Simulation summary

In$_2$Al$_2$PAsSb$_2$ in Fmm2, no. 42, [100] axis strained uniaxially by +1% / hybrid DFT (HSE06) / longest distance from P to its first shell of neighbours 2.586 Å / mean transverse strain -0.254 %
Ag$_3$ScAs$_2$O$_8$ in C2/m, no. 12, at 4 GPa / SevenNet-0 (machine-learned potential) / lowest optical phonon at the zone centre (negative if imaginary) -28.95 cm⁻¹
In$_3$ZnAsTe$_4$ in P1, no. 1, fixed ZnIn$_3$AsSe$_4$ cell / r²SCAN+D4 / computed band gap 1.24 eV
VTa$_2$C$_2$Si in I4mm, no. 107 / DFT (PBEsol) (remark: without LO-TO splitting) / top optical phonon 756 cm-1
CdMn2SnO6 in R3 / DFT (r2SCAN) (remark: without LO-TO splitting) / top optical phonon 603 cm-1
Mg2Zn3S4Se in I-4m2 / DFT (r2SCAN) / hole mass (harmonic mean over directions) 0.533 m_e
Ba2Ca8ZnCd in I4/mmm / MACE-MPA-0 (machine-learned potential) / volume 40.1 Å³/atom
RuMn$_4$Ta in F$\bar{4}$3m, no. 216 / DFT (PBEsol) / Poisson's ratio (Hill average) 0.301 / longitudinal speed of sound in a polycrystal 6.472 km/s / transverse speed of sound in a polycrystal 3.456 km/s / elastic Debye temperature 502.1 K
Sr2SnO4 in Pbam / DFT (PBEsol) (remark: without LO-TO splitting) / top optical phonon 583 cm-1
TaVCSe$_2$ in P3m1, no. 156 / HSE06+D3(BJ) / bulk modulus 99 GPa
AlAgSiSe$_4$ in I$\bar{4}$, no. 82 / DFT (PBEsol) / energy of formation -0.51 eV/atom
Al$_4$PBiSb$_2$ in R3m, no. 160 / DFT (r2SCAN) (remark: doubtful: the gap is so narrow that the bands may be inverted) / hole mass (harmonic mean over directions) 0.157 m_e
CuBa$_2$O$_2$Se in P4/mmm, no. 123 / hybrid DFT (HSE06) (remark: doubtful) / density of states within about 0.4 eV of the Fermi level 0.264 states/eV per atom
AlRuBa$_2$O$_6$ in Fm$\bar{3}$m, no. 225, +1.5% shear, axes [110] and [001] / rev-vdW-DF2 (remark: not the ground state) / density of states within about 0.2 eV of the Fermi level 0.246 states/eV per atom / spin polarisation near the Fermi level 45.37 % / largest spin moment on one atom 1.710 μB
MgZnO2 in P4/nmm / hybrid DFT (HSE06) / computed band gap 3.83 eV; vs experiment: Mg0.5Zn0.5O (alloy): band gap 4.5 eV (film, metastable solid solution)
Pb$_7$SSe$_5$Te in R3m, no. 160 / PET-OMat-S (machine-learned potential) (remark: without LO-TO splitting) / top optical phonon 190 cm-1
L12 TiAl3 in Pm-3m, +1% uniaxial strain along [110], other dimensions held / hybrid DFT (HSE06) (remark: without LO-TO splitting) / top optical phonon 350 cm-1
RhRuHf$_2$ in Fm$\bar{3}$m, no. 225, fixed Ti$_2$RuRh cell / LDA (VWN) / density of states within about 0.2 eV of the Fermi level 0.633 states/eV per atom / mean Fermi velocity 4.942 10⁵ m/s
AgNa$_2$RbO$_2$ in Pnnm, no. 58, fixed RbNa$_2$AuO$_2$ cell / hybrid DFT (HSE06) / computed smallest direct gap 3.226 eV
V$_2$Nb$_3$Ge in Cmmm, no. 65 / DFT (r2SCAN) / density of states within about 0.4 eV of the Fermi level 0.977 states/eV per atom / highest zone-centre vibration of the computed cell 277.8 cm⁻¹ / energy of mixing from V5Ge and Nb5Ge in the Cmmm structure 49.89 meV/atom
Pb$_2$TeCl$_2$ in R$\bar{3}$m, no. 166 / rVV10 / hole mass (harmonic mean over directions) 1.003 m_e / shear modulus (Hill average) 11.76 GPa / Young's modulus (Hill average) 30.60 GPa / elastic constant C11 54.18 GPa / elastic constant C12 18.79 GPa
AlHfC$_2$ in P4/mmm, no. 123, [001] axis strained uniaxially by +1.2% / vdW-DF-cx / volume 11.4 Å³/atom
RhNaRb$_2$I$_4$Br$_2$ in C2/m, no. 12, at 4 GPa / DFT (r2SCAN) / computed band gap 1.20 eV
Al$_3$Ga$_2$InSb$_6$ in P3m1, no. 156, at 3 GPa / hybrid DFT (HSE06) / volume 28.6 Å³/atom
ScCu4Au in F-43m, on the lattice of ScNi4Au / TASK / density of states within about 0.2 eV of the Fermi level 0.506 states/eV per atom
Zr$_3$MgN in Pmmm, no. 47, at 8 GPa / MACE-MPA-0 (machine-learned potential) (remark: without LO-TO splitting) / top optical phonon 495 cm-1
CaF2-type cobalt disilicide, (001) plane strained biaxially by +2% / LAK / computed band gap 0.00 eV
CuLa in P6$_3$/mmc, no. 194 / HSEsol / volume 25.0 Å³/atom
molybdenum diarsenide in Fd$\bar{3}$m, no. 227 / rev-vdW-DF2 / density of states within about 0.2 eV of the Fermi level 0.835 states/eV per atom
TlNbOBr4 in C2, +3.6% shear strain between [010] and [100] / rVV10 / energy relative to the unstrained cell 1.296 meV/atom / shear stress 0.418 GPa
GaNaGe in P6$_3$/mmc, no. 194 / DFT (r2SCAN) / mean electron mass 0.40 m_e
NbTaZr$_2$Ge$_2$ in Immm, no. 71, (001) plane strained biaxially by -1.5% / PET-OMat-S (machine-learned potential) / lowest optical phonon at the zone centre (negative if imaginary) 114.3 cm⁻¹